Calculated properties

1. Hf5N4 in R-3m, (10-110) surface: RPBE H adsorption energy (RPBE) -0.684 eV
2. (102)-oriented chalcopyrite As2SiZn surface in #122, slab: large: RPBE H adsorption energy (RPBE) -0.33 eV, adsorption energy of CH3 calculated with the RPBE functional 0.06 eV, RPBE adsorption energy difference ΔE_H − ΔE_CH3 -0.39 eV
3. (10-13)-oriented trigonal Al4Fe3Mn2 surface in #164: RPBE H adsorption energy (RPBE) -0.334 eV
4. BaPb3O4 in P-3m1, (0001) surface: RPBE H adsorption energy (RPBE) -0.04 eV